{"formula": "tetragonal KLi2VSe4", "sg": "I-42m", "xc": "WC", "E_f [eV/atom]": -0.93}
{"formula": "cubic Sc4Ru3Ir", "sg": "Im-3m", "xc": "revTPSS", "remark": "doubtful: it includes the strain energy of another functional's geometry", "E_f [eV/atom]": -0.63}
{"formula": "hexagonal Y3CuZrS7", "sg": "P6_3mc", "xc": "r²SCAN", "E_f [eV/atom]": -1.97}
{"formula": "rhombohedral Ti4WMo3C4", "sg": "R3m", "xc": "r2SCAN+SOC", "E_f [eV/atom]": -0.46}
{"formula": "TiCoAgCu", "sg": "P4mm", "xc": "r²SCAN", "E_f [eV/atom]": 0.04}
{"formula": "cubic MnCoNiTl", "sg": "F-43m", "xc": "HSE", "E_f [eV/atom]": -0.04}
{"formula": "orthorhombic WTiSiGe3", "sg": "Amm2", "xc": "GGA-PBEsol", "E_f [eV/atom]": -0.29}
{"formula": "Ti2CN", "sg": "P-3m1", "xc": "HSE", "remark": "doubtful: it includes the strain energy of another functional's geometry", "E_f [eV/atom]": -1.45}
{"formula": "orthorhombic WMoRhCu", "sg": "Pmmm", "xc": "MS2", "remark": "doubtful: it includes the strain energy of another functional's geometry", "E_f [eV/atom]": 0.11}
{"formula": "tetragonal NiCu3", "sg": "I4/mmm", "xc": "r²SCAN", "E_f [eV/atom]": 0.03}
{"formula": "trigonal Cd3SSe2", "sg": "P31m", "xc": "HSE", "E_f [eV/atom]": -0.77}
{"formula": "tetragonal Mn2GeS4", "sg": "I-42m", "xc": "GGA-PBEsol", "E_f [eV/atom]": -0.47}